Computed values

formula  space group  theory  surface formation energy [J m⁻²]
MgB12(1 1 0)  Fm-3m  r²SCAN  2.2